DFT results

N vacancy close to the GaN(0001)/Al₂SiO₅ interface, GaN side of interface 2, the N-face (000-1) of GaN facing Al₂SiO₅, 6.1 Å in, 4 Ga neighbours; HSE (remark: one site in one model; a metastable level; this method missed its lab check); vertical level above valence band of GaN (charge 0 to -1) 3.93 eV; relaxation energy after the vertical transition (charge 0 to -1) 0.72 eV; vertical level above valence band of GaN (charge -1 to 0) 2.43 eV; relaxation energy after the vertical transition (charge -1 to 0) 0.78 eV; mass-weighted displacement ΔQ between the charge states (0/-1) 3.2 amu^½ Å